Computed values

niobium [Im-3m, No. 229], substitutional V (Nb site) at the 1/2⟨111⟩ dislocation of screw character, Burgers vector b = 1/2⟨111⟩, ξ = ⟨111⟩, linear defect density of 1 per 8.5 Å by DFT-PBEsol => shortest interatomic distance to V in the bulk crystal 2.79 Å, q_Löwdin(V), bulk 0.37 e